DFT results

compound, symmetry, system, theory, result, experiment
VPt3, Pm-3m, "Ti substituting for V, 25% Ti", GGA-PBEsol, unit cell dimension a 3.874 Å; mean dopant-site bond length (CN = 12) 2.743 Å; volume change per atom 0.676 %, -
tetragonal IrO2 (iridium oxide), No. 136, -, GGA-PBE, unit cell dimension a 4.537 Å; c 3.182 Å, "a = 4.49, c = 3.14 Å (rutile)"